According to DFT (r2SCAN), Pt<sub>3</sub>Au<sub>2</sub>Cu (P-3m1, #164) (-0.5% uniaxial strain along [1-100]) has a minimum optical phonon frequency ω<sub>min</sub> at the Γ point (imaginary modes negative) of 26.75 cm-1.

At the DFT (r2SCAN) level, Ag3NbS2TeSe (Cm) (-2% biaxial strain in the (001) plane) shows a minimum optical phonon frequency ω<sub>min</sub> at the Γ point (imaginary modes negative) of 37.34 cm-1, a mean clamped-ion dielectric constant of 5.631 and a directionally averaged long-wavelength refractive index of 2.373.

According to r²SCAN+D3(BJ)-ATM, Rb2NaAgTiSe4 (C222) has a minimum optical phonon frequency ω<sub>min</sub> at the Γ point (imaginary modes negative) of 14.04 cm-1, a mean clamped-ion dielectric constant of 4.254 and a directionally averaged long-wavelength refractive index of 2.063.

At the PET-OMat-S (machine-learned potential) level, RuRh<sub>3</sub> (P4/mmm, #123) shows a minimum optical phonon frequency ω<sub>min</sub> at the Γ point (imaginary modes negative) of 131.3 cm-1.